compound & space group & case & method & result & experiment \\
\hline
post-titanite CaGe2O5 & - & - & hybrid DFT (HSE06) & ΔEf -2.14 eV per atom & - \\
rhombohedral CsBeCl3 & R3m & - & r²SCAN+rVV10 & net spin moment 0.00 μB/atom & - \\
monoclinic Ag2HgGeTe3Se & Cm & - & hybrid DFT (HSE06) & net spin moment 0.00 μB/atom & - \\
(301)-oriented orthorhombic AgZnGaTe3 surface & C222_1 & - & r²SCAN+rVV10 & surface energy σ 0.45 J/m² & - \\
triclinic ordered Hf0.875Zr0.125O2 & P1 & gap: HSE06, wavelength: 532, thickness: 500 & DFT (r2SCAN) & calculated Kane energy EP of the lowest direct interband transition 0.00 eV & - \\
Nb2MnFe3 & P63/mmc & (11-20) surface & DFT (r2SCAN) & surface energy σ 2.62 J/m² & - \\
orthorhombic SnBr2 & Pnma & - & optB86b-vdW & ΔEf -0.80 eV per atom & formation enthalpy -266.3 kJ/mol, or -0.92 eV/atom (298 K) \\
cubic AgGaAl4S8 & F-43m & temperature: 300 & DFT (r2SCAN) & lattice thermal conductivity κL in the c direction at 300 K from the phonon BTE with the r2SCAN functional 3.04 W/(m·K) & - \\
(0001)-oriented trigonal SnH6S2Cl6 surface & P321 & - & r²SCAN+rVV10 & surface energy σ 0.10 J/m² & - \\
hexagonal Fe6Ge2B & P-62m & - & DFT (r2SCAN) & maximum atomic magnetic moment μ_max 2.51 μ_B; saturation magnetic polarisation Js 1.56 T; abs(P(EF)) 72 %; energy gain of the FM state over the most stable alternative spin configuration 38 meV per magnetic atom & - \\
orthorhombic YTe5 & Cmcm & - & r²SCAN+D4 & compression modulus 19 GPa & - \\
monoclinic CaHf3N4 & C2/m & - & DFT (r2SCAN) & compression modulus 231 GPa & - \\
rhombohedral Sc4Bi3Se & R-3m & - & r²SCAN, from the optical spectrum & plasma frequency of the conduction electrons 2.63 eV & - \\
Cu6AlGe & Pmm2 & - & DFT (r2SCAN) & hyperbolic bandwidth 0.00 eV; C*ab 15; L* value 75; a* value 12; CIELAB b* -10; minimum ħω_p over polarizations 6.61 eV & - \\
hexagonal Tl3AsO4 & P6_3 & - & r²SCAN+rVV10 & max. principal κL (300 K, BTE, r2SCAN) 1.30 W/(m·K) & - \\
orthorhombic Ti4AgIn & Cmmm & - & r²SCAN, with independent particles & film k at 193 nm 2.21; index of refraction of the film at 193 nm 1.18; absorber thickness for OD = 3 at λ = 193 nm 50 nm & - \\